{"compound": "CuNpPO (100) surface", "space_group": "#129", "system": "7.4 Å thin film", "method": "optPBE-vdW", "work function [eV]": 4.03}